| formula | symmetry | case | theory | remark | result |
|---|---|---|---|---|---|
| hydroxyl-covered anatase TiO2(001) with a terminal OH density of 4.7 × 10¹⁴ cm⁻² | - | C atom (in C9H21O6Ti; bonded to 3 H and C; one of 6 alike) of the adsorbed product of the step O-Ti(OiPr)3* + O3 → O-Ti(OiPr)2(OCMe2-OOOH)* (earlier: Ti(OiPr)4 binds at O-H and loses OiPr as iPrOH), adsorbed at an areal density of 0.78/nm² | PBEsol ΔSCF on r2SCAN+rVV10 geometries | not checked against measurements; the real surface's full reconstruction is left out; the product may have lower forms | core-level C 1s binding-energy shift (relative to C bonded to 3 H and C in gaseous Ti(OiPr)4) -0.20 eV |
| Si(100)-(2×1), with one OH and one H on each dimer, and every OH on the same side of the row | - | gain peak (mostly the O-H stretch of OH bonded to Si) in the infrared difference spectrum (after less before, reacting groups only, field normal to the surface, 20 cm-1 line width) of the step O-H* + O-MoO2Cl* → (O)2MoO2* + HCl (earlier: MoO2Cl2 binds at O-H and loses Cl as HCl), 1.2 nm² cell | r2SCAN+rVV10 | the product may have lower forms | harm. freq. 3800 cm-1 |
| α-In2Se3-type Ga2Se2Te monolayer ordered Se-Ga-Se-Ga-Te upward | - | relaxed starting from the polar arrangement, bottom metal 4-fold, top metal 6-fold coordinated | HSE06 on r2SCAN+rVV10 geometries | not checked against measurements; another form is lower than the polar one | Γ-point valence band edge referenced to the upper vacuum level -5.405 eV; E_CBM(Γ) − E_vac (top side) -4.804 eV |
| reaction of adsorbed MoOCl3 with adsorbed B to give adsorbed MoOCl2 and adsorbed BCl on Mo(110) pre-covered with 23.2 B atoms per nm² | - | surface cell area 1.12 nm² | optB88-vdW//rev-vdW-DF2 | the same calculation in rev-vdW-DF2 missed its lab check on clean surfaces' barriers; the clean surface's value is doubtful | TS energy shift, covered minus clean surface, gas-referenced 0.99 eV |
| cleavage of SiH3Cl* into SiH3* + Cl* on a NbSi2(10-12) slab terminated by Si and pre-covered by 7.8 CH3O per nm² | - | surface cell area 1.53 nm² | rev-vdW-DF2 | this method missed its lab check on clean surfaces' barriers; the surface itself rearranges; an adsorbed state may be short-lived; it may split as it lands; the saddle has no imaginary mode on a rigid slab; the layer rearranges into a higher form than its reference, and a lower one may exist; the barrier may be too low, as DFT didn't follow the whole path | energy barrier for the surface reaction from the adsorbed initial state 1.80 eV |
| O2 adsorbed on Al/Cu-terminated θ-CuAl2(101) | - | - | r2SCAN+rVV10//rev-vdW-DF2 | the same calculation in rev-vdW-DF2 missed its lab check on binding energies; some starts fell apart, so it may be short-lived | G_ads (harmonic), 10 Pa, 200 °C -1.79 eV; G_ads (harmonic), 10 Pa, 300 °C -1.54 eV; G_ads (harmonic), 10 Pa, 400 °C -1.30 eV |
| HfN | Fm-3m, cubic | F on N's site at the coherent twin boundary through the cations on (111) | RPBE on r2SCAN geometries | not checked against measurements; the reference site may not be converged | segregation energy at the site closest to the fault plane (negative = bound) -0.004 eV; ΔE_seg (most favorable site near the fault, negative = segregation favored) -0.015 eV |
| amorphous InGaZnO_x (In/Ga/Zn molar ratio 1/4/1) | - | Ga atom (bonded to 5 O; 3.50 Å from the defect) at interstitial H (charge +1; as a hydroxyl; nearest metals Ga at 2.4 Å, Zn at 2.5 Å, Ga at 3.1 Å, Ga at 3.2 Å and Ga at 3.3 Å) | r²SCAN | not checked against measurements; a learned potential made the glass; includes a lasting rearrangement of the glass; without the cell's charged background, about 0.2 eV higher per unit of positive charge; with the core hole its sign may differ | Ga 1s XPS binding energy shift (initial-state approximation) referenced to the mean of all Ga sites in the defect-free film -0.05 eV; defect-induced initial-state shift in the Ga 1s binding energy of the same atom 0.02 eV |
| Mg-substituted polar orthorhombic Hf0.75Zr0.25O2 with Mg on 3.12% of cation sites and 1.56% of the O sites vacant to compensate it | - | σ = 0, Hf23Zr8MgO63 SQS (one configuration), monodomain, direction 1 = longest axis, direction 3 = +P defined from the fluorite structure | r2SCAN+rVV10 | not checked against measurements | elastic constant C11 384 GPa; elastic constant C22 397 GPa; elastic constant C33 396 GPa; elastic constant C23 130 GPa; elastic constant C13 115 GPa; elastic constant C12 149 GPa |
| 4H-SiC | - | Be atom occupying a Si lattice site next to a Sc atom occupying a Si lattice site, 4H polytype, charge -1, C1 symmetry, local vibrational mode: the only one, mostly of atoms other than the defect's Be, in a phonon gap | r²SCAN | its lab check passed, but had no case like this; the structure may be metastable in r2SCAN; the structure changed as it relaxed | harm. freq. 702 cm-1; vibrational wavenumber in the harmonic approximation using a cell with 96 sites and a single k point 696 cm-1; wavenumber ν̃ in the harmonic approximation (C-13 rather than C-12 at a site 1.82 Å away from the defect's Be) 690 cm-1 |
| ClF3 adsorbed on α-cristobalite SiO2(101) with 4.9 F per nm² | - | coverage 0.61 per nm², intact | ωB97M-V//r2SCAN+rVV10 | not checked against measurements | energy of adsorption, negative when adsorption is favorable -0.31 eV |
| bare AlN(10-10) | - | Ta atom (in Cl4Ta; bonded to 4 Cl, and to 2 N of the surface) of reacted TaCl5 (split into Cl4Ta (on Al and N) and Cl (on Al)), coverage 1.08 per nm² | r2SCAN on r2SCAN+rVV10 geometries | other products may be lower | atoms-in-molecules (AIM) charge on Ta in the ground state 2.43 e; Bader charge on Ta in the core-hole state, including the charge of the hole 2.13 e; change in adsorbate Bader electron population from the ground state to the core-hole state (overestimates electron transfer) 0.74 |
| orthorhombic Sb2Se3 | Pnma | Zr on Sb's site, on the 4c site with 5 Se neighbours at a mean 2.84 Å | r2SCAN+rVV10 | - | closest zirconium–selenium distance, charge state +1 2.75 Å; off-centre displacement of the Zr atom at charge +1 0.47 Å; closest zirconium–selenium distance, charge state -1 2.75 Å; off-centre displacement of the Zr atom at charge -1 0.43 Å |
| aqueous-phase scission of the silicon–germanium bond in SiH2(GeH3)-GeH3 (a molecular model for SiGe) by the HF2⁻ ion | - | with 1 more explicit water and 1 M etchant, adduct-forming associative path | ωB97M-V/C-PCM//B3LYP-D4 | this method missed its lab check; a lower path may exist; with so few waters the barrier may be far off; ωB97M-V's barriers for Ge and SiGe are far above those from measured etch rates | overall free-energy barrier ΔG‡ (25 °C, largest climb from the reactants or any earlier minimum) 95.6 kJ/mol; common logarithm of the transition-state theory (TST) rate per bond per second in 1 molar etchant at 25 °C -4.0 |
| H-passivated InN(0001) | - | reaction SiH2(g) + H* → SiH3* (insertion in a surface bond) at a surface In atom, three out of four top-layer atoms carry H, 1.30 nm² simulation cell | rev-vdW-DF2//r2SCAN+rVV10 | not checked against measurements; a structure isn't fully relaxed; the path's product lies well above the lowest | reaction energy ΔE, separated reactants → product -1.97 eV |
| the gas-phase protolysis Ta(CH3O)2(NH2)3 + NH3 → Ta(CH3O)(NH2)4 + CH3OH | - | - | ωB97M-V//ωB97X-D3(BJ) | this method missed its lab check on transition metals' reaction enthalpies | ΔH_rxn at 298 K 82.5 kJ/mol; Δ_rG(100 °C, 1 bar) 75.0 kJ/mol; Δ_rG(200 °C, 1 bar) 72.1 kJ/mol; Δ_rG(300 °C, 1 bar) 69.0 kJ/mol; Δ_rG(400 °C, 1 bar) 65.7 kJ/mol |
| amorphous InGaZnO_x (In/Ga/Zn molar ratio 3/2/1) | - | O atom (of a hydroxyl; neighbours Zn at 2.08 Å (which has 4 O), In at 2.15 Å (6 O), In at 2.32 Å (6 O); H at 0.999 Å; 1.0 Å from the defect) at interstitial H (charge +1; as a hydroxyl; nearest metals In at 2.5 Å, Zn at 2.5 Å, Zn at 2.8 Å, In at 2.9 Å and In at 3.0 Å) | r2SCAN with a full core hole | such values missed their lab check; a learned potential made the glass | change in oxygen K-edge X-ray absorption onset energy from that of the same atom without the defect 1.66 eV; shift of the intensity-weighted mean energy of the O K-edge absorption vs. the same atom with the defect absent 1.01 eV |
| Mo3Si | Pm-3n | Al migration by the interstitial mechanism | optB86b-vdW on r2SCAN geometries | not checked against measurements | E_int − E_min, with E_int for the true interstitial and E_min for the lowest-energy form, on a host site 0.05 eV |
| α-Al2O3(0001) after fluorination, with 15.3 bridging F per nm² | - | recoil ejection of O from the surface, kicked atom O (4 O-Al bonds to the surface, height 2.07 Å below the highest atom), launched at 25° to the outward surface normal, azimuth random among open directions, cell area 1.37 nm², 0 K | PBEsol on r2SCAN geometries | not checked against measurements | rigid dissociation energy for loss of neutral O (no atoms relaxed) 10.42 eV |
| tetragonal rutile SnO2 | - | N atom occupying an O lattice site next to a Zn atom occupying a Sn lattice site, charge 0, spin 1/2, about C1 symmetry, nucleus: Sn with 6 O at 2.00 to 2.09 Å, 4.67 Å from the atom with the most spin | DD-PBE0 on HSE06 geometries | the isotropic part lacks core polarization | isotropic component of the tin-119 hyperfine tensor 16.8 MHz; A_dip(¹¹⁹Sn) (A∥ = A_iso + 2A_dip) -0.31 MHz |
| monoclinic HfO2 | P21/c, monoclinic | Y atom occupying a Hf lattice site next to a Li interstitial, charge -1, spin 1/2, about C1 symmetry, nucleus: Hf with 7 O at 2.06 to 2.27 Å and 1 Li at 2.44 Å, with the most spin | DD-PBE0 on HSE06 geometries | hardly checked against measurements for such a metal; this charge is never the stable one; the orbital term is left out, and may be large; the isotropic part lacks core polarization | isotropic hyperfine coupling constant of ¹⁷⁷Hf -1.01 MHz; dipolar ¹⁷⁷Hf hyperfine coupling constant T (A∥ = a_iso + 2T) 7.96 MHz |
| ordered Hf0.5Zr0.5O2 | Pc, monoclinic | Al atom occupying a Zr lattice site next to a Ti atom occupying a Hf lattice site, polar orthorhombic phase, Hf and Zr in alternate (001) planes, charge -1, atom: O with 1 Ti at 1.89 Å, 1 Zr at 2.06 Å and 1 Hf at 2.17 Å, 1.9 Å from the defect | r2SCAN ΔSCF | such values missed their lab check | oxygen 1s core-electron binding energy minus its value at the same site in the defect-free lattice -0.72 eV; O 1s XPS chemical shift vs. the mean of all oxygen sites in the defect-free crystal -0.51 eV; initial-state contribution to the O 1s core-level shift relative to the same site in the perfect crystal -0.49 eV; final-state relaxation contribution to the O 1s BE shift from the perfect-lattice value at the same site -0.23 eV |
| cubic CdTe | - | Na atom occupying a Cd lattice site next to a H interstitial, charge 0, C3v symmetry, local vibrational mode: the highest of 4, mainly a stretch of Te-H | PBEsol at r2SCAN's lattice | - | vibrational wavenumber in the harmonic approximation using a cell with 64 sites and a single k point 1990 cm-1 |
| H interstitial in an amorphous In-La mixed oxide (In:La = 5:1 by moles of metal) | - | 5 sites averaged, 2 In around the site | HSE | a learned potential made the glass; not checked against measurements | lowest barrier for a single H hop between metal atoms, charge state -1 0.58 eV |